- NbOI2-type TiOBr2 monolayer, lowest form kept from a search in a 1×2 cell, on the polar form's lattice, space group Pmma: r2SCAN+rVV10 (remark: not checked against measurements; only roughly relaxed, and may have returned to the polar or another known form) energy relative to the polar form 0.0 meV per 8-atom cell, magnitude of the electrostatic potential step across it 0.00 V, thickness between its outer atomic planes 3.64 Å
- Ag on W's site in amorphous W50Si20N30, mean over sites: DFT (r2SCAN) (remark: not checked against measurements; a learned potential made the glass; only 1 site gave a value; sites were chosen for an easy hop of the host's atom) binding energy to a neighbouring W vacancy (positive if they attract) 0.53 eV, activation energy of the vacancy hop relative to W's own (barrier difference less binding) -2.31 eV
- 2H-MoS2 (P63/mmc) with Ti on 12.5% of the Mo sites (2.3×10²¹ cm⁻³), bulk layered crystal, periodic array of neutral dopants, at the undoped r2SCAN+rVV10 lattice, no spin-orbit coupling: r2SCAN on r2SCAN+rVV10 geometries (remark: not checked against measurements; one dopant per cell can't show mixed charge states) number of free holes per dopant 2
- Ti [P63/mmc, #194], freestanding (0001) thin film (t = 5.1 nm), 22 atomic layers, 300 K, current along [11-20]: RPBE on rescaled r2SCAN geometries (remark: not checked against measurements; functionals differ widely on its moments) ballistic conductance per width (Fermi level shifted by -0.2 eV) 36.7 G₀/nm, ballistic conductance per width (Fermi level shifted by -0.1 eV) 36.9 G₀/nm, ballistic conductance per width (Fermi level shifted by +0.1 eV) 49.8 G₀/nm, ballistic conductance per width (Fermi level shifted by +0.2 eV) 67.8 G₀/nm
- fluorinated wz-ZnO(10-10) (11.9 F/nm²) with adsorbed WCl5, coverage 0.75 per nm², intact: rev-vdW-DF2//r2SCAN+rVV10 (remark: not checked against measurements; partly dissociated, with a bond stretched by over 18%; the surface is metastable, as it has a lower form; at best metastable, as a reacted form is lower in r2SCAN+rVV10; a bond of the surface opens) adsorption energy (negative if bound) -1.31 eV
- β-Si3N4(10-10) terminated by 4.5 NH2 and 4.5 NH per nm², after substitution of 0.8 NH2 per nm² by F, 1.32 nm² cell: r2SCAN+rVV10 (remark: from a provisional projection) mean F-Si ICOHP (added F bonded to 1 Si) -8.21 eV, mean F-Si bond order ICOBI (added F bonded to 1 Si) 0.59
- HCO adsorbed on the Ru(0001) surface precovered with 2.9 × 10^14 CH2CHCH2/cm², 1.02 nm² cell: RPBE//rev-vdW-DF2 (remark: the same calculation in rev-vdW-DF2 missed its lab check on clean surfaces; an adsorbed state may be short-lived) formation energy (against CH4(g), H2O(g) and H2(g)) 2.05 eV
- reaction Al(N(CH3)2)3* → Al(N(CH3)2)2* + N(CH3)2* on Al-terminated θ-CuAl2(001) precovered with 8.2 Cl per nm², 1.83 nm² cell: r2SCAN+rVV10//rev-vdW-DF2 (remark: the same calculation in rev-vdW-DF2 missed its lab check on clean surfaces' barriers; the surface itself rearranges; the layer rearranges into a higher form than its reference, and a lower one may exist; getting through the layer probably has a higher barrier; only an estimate, as no saddle converged) activation barrier from the adsorbed reactant 1.22 eV, energy of the transition state relative to the gas-phase reactant 0.51 eV
- antipolar o-HfO2 (210) film (Pbca, freestanding, 8 cation layers thick), indexed on a 10.0 × 5.2 × 5.0 Å cell, with 3 H2O taken up on each face per 73 Å² cell: r2SCAN+rVV10 (remark: not checked against measurements) change from the bulk in the spacing between cation layers 1 and 2 (counted from the surface, mean of both faces) -2.9 %, change from the bulk in the spacing between cation layers 2 and 3 (counted from the surface, mean of both faces) 1.2 %, change from the bulk in the spacing between cation layers 3 and 4 (counted from the surface, mean of both faces) -0.7 %, change from the bulk in the spacing between cation layers 4 and 5 (counted from the surface, mean of both faces) 0.5 %
- Si2N2O [Cmc21, #36], fluorine–aluminum defect pair (F(O)–Al(Si)), charge -1, spin 1/2, about C1 symmetry, nucleus: N with 3 Si at 1.71 to 1.78 Å, 1.78 Å from the atom with the most spin: DD-PBE0 on HSE06 geometries (remark: this charge is never the stable one) isotropic ¹⁴N hyperfine coupling a 52.1 MHz, axial ¹⁴N hyperfine coupling b (A∥ = a + 2b) 4.62 MHz, quadrupole coupling eQVzz/h of ¹⁴N -2.21 MHz, net spin on the atom (in its Voronoi cell) 0.104 electrons
- (0001)-oriented α-Al2O3 with a hydroxylated surface, 15.3 bridge-bonded OH per nm², reaction O-H* + O-SiH(NMe2)2* → (O)2SiH(NMe2)* + HNMe2 (later ligand exchange; following O-H* + SiH(NMe2)3 → O-SiH(NMe2)2* + HNMe2; the grafted Si is bonded to one O of the surface), 1.37 nm² cell: r2SCAN+rVV10 (remark: not checked against measurements; other bonds change too; the by-product is still bonded) reaction energy (to the adsorbed products, before desorption) 0.20 eV, desorption energy of the gaseous product 0.45 eV
- wurtzite GaN [P63mc], Sc on Ga's site next to interstitial H, charge -1, atom: Sc with 1 H at 1.86 Å and 4 N at 2.08 to 2.14 Å, part of the defect: r2SCAN ΔSCF (remark: such values missed their lab check, which had only other elements) core-level Sc 2p binding-energy shift (relative to Sc on Ga's site at charge 0) -0.74 eV, initial-state part of the Sc 2p shift (relative to Sc on Ga's site at charge 0) -0.69 eV, final-state (screening) part of the Sc 2p shift (relative to Sc on Ga's site at charge 0) -0.05 eV
- reaction Co(iPr-amd)2* + O* → Co(iPr-amd)* + CH3CH(CH3)NC(CH3)(O)NCH(CH3)CH3* on Co(0001), iPr-amd: N,N'-diisopropylacetamidinate: harmonic transition-state theory on r2SCAN+rVV10//rev-vdW-DF2 (remark: the same calculation in rev-vdW-DF2 missed its lab check on barriers; its magnetic state may differ from rev-vdW-DF2's; close to its periodic image, so may depend on the cell's size; the barrier may be too low, as DFT didn't follow the whole path; the barrier may be far too high, as the path may not begin at the reactant's lowest pose; only an estimate, as no saddle converged) log10 of the forward rate constant in s⁻¹ (200 °C, per site at unit coverages) -17.3, log10 of the forward rate constant in s⁻¹ (300 °C, per site at unit coverages) -12.7, log10 of the forward rate constant in s⁻¹ (400 °C, per site at unit coverages) -9.5, log10 of the backward rate constant in s⁻¹ (300 °C, per site at unit coverages) -9.4
- Ni [Fm-3m], open step along [11-2] on the (111) surface, unreconstructed, one layer high, from the vicinal (132) surface with terraces 4.9 Å wide: r2SCAN+rVV10 on rescaled PBEsol geometries (remark: such dipoles came out smaller than the few measured ones) step dipole moment per period (positive if it lowers the work function) 0.283 D
- amorphous Ga2O3, O atom (bonded to 3 Ga; 2.69 Å from the defect) at an O vacancy holding one H (charge +1; as H on metal; the missing O was bonded to 3 Ga; nearest metals Ga at 1.8 Å, Ga at 2.1 Å, Ga at 2.4 Å, Ga at 3.2 Å and Ga at 3.5 Å): LAK on r2SCAN geometries (remark: such values missed their lab check; a learned potential made the glass) quadrupole coupling C_Q of ¹⁷O 4.44 MHz
- a-SiO2 with 4.1 surface OH sites per nm², band of the bend of CH bonded to two C and Hf (mixed with the C-C stretch of CH bonded to two C and Hf; the 3rd highest in wavenumber of 6 such; 2 modes per cell) at the reacting site before the step O-H* + (O)2Hf(C5H5)(NMe2)* → (O)3Hf(C5H5)* + HNMe2 (earlier: HfCp(NMe2)3 binds at O-H and loses NMe2 as HNMe2, then the grafted group loses NMe2 as HNMe2 to another O-H), 1.5 nm² cell: DFT (PBEsol) (remark: not checked against measurements; one small patch, and a learned potential made the glass; rough, from few k-points) infrared intensity (per cell, summed over both in-plane directions) 0.8 km/mol
- H interstitial in amorphous In-Sn-Zn-O (In:Sn:Zn = 1:1:1), mean over samples: hybrid DFT (HSE06) (remark: a learned potential made the glass; not checked against measurements; the RPA puts such levels lower in energy; some of its traps are shallow in r2SCAN, and may ionise in a larger cell) transition level below conduction band (+1/-1, between each charge's most stable site) -0.75 eV
- reaction Ir(hfac)(CO)2* + O* → Ir(CO)2* + CF3C(O)2CHC(CF3)O* on Ir(100), hfac: hexafluoroacetylacetonate: optB88-vdW//rev-vdW-DF2 (remark: this method puts whole depositions too far uphill) reaction energy (each species adsorbed separately) -0.05 eV
- hydroxylated monoclinic ZrO2(-111), with 4.5 bridging OH per nm², Br atom (bonded to Hf; one of 2 alike) of intact adsorbed HfBr4, coverage 0.75 per nm²: PBEsol ΔSCF on r2SCAN+rVV10 geometries (remark: not checked against measurements; a bond of the surface opens) core-level Br 3d5/2 binding-energy shift (relative to Br bonded to Hf in gaseous HfBr4) -2.95 eV
- Si on C's site near the interface of nitrided SiO2 on 4H-SiC(11-20), 5.3 Å into the 4H-SiC from interface 2, at a site bonded to 4 Si: DFT (r2SCAN) (remark: one site in one model; shallow levels aren't counted) stable charge with the Fermi level at the VBM of 4H-SiC 1 e, stable charge with the Fermi level at the CBM of 4H-SiC 0.00 e
- pristine (101) facet of anatase TiO2, I atom (bonded to Si, and to Ti of the surface; one of 2 alike) of intact adsorbed SiH2I2, coverage 0.86 per nm²: HSE06 ΔSCF on r2SCAN+rVV10 geometries (remark: not checked against measurements; at best metastable, as a reacted form is lower) core-level I 3d5/2 binding-energy shift (relative to I bonded to Si in gaseous SiH2I2) -0.39 eV
- SiC [P63mc, #186], Nb substituting for Si at the Si core of an intrinsic (vacancy-type) Frank partial, 4H polytype, Burgers vector 1/4[0001], line along ⟨11-20⟩, fault plane (0001), lowest core structure found, one defect per 12.3 Å of line: HSE06 on r2SCAN geometries (remark: the same calculation in r2SCAN missed its lab check in Si) binding energy to the dislocation (positive if they attract, Fermi level 0.59 eV above the valence band) 1.28 eV, binding energy to the dislocation (positive if they attract, Fermi level 2.27 eV above the valence band) 1.82 eV
- V2N [P-31m, #162], palladium substitutional on vanadium: DFT (r2SCAN) Bader charge of Pd -0.41 e, magnetic moment of Pd 0 μB, relaxation volume 4.0 Å³, shortest Pd-N distance 2.08 Å, shortest Pd-V distance 2.67 Å
- V_As–H complex near the pseudomorphic In0.5Ga0.5As/InP(001) interface, 0.8 Å into the In0.5Ga0.5As from interface 1: hybrid DFT (HSE06) (remark: one site in one model; its depth differs with its charge; this method missed its lab check) transition level above valence band of In0.5Ga0.5As (+2/0) 0.16 eV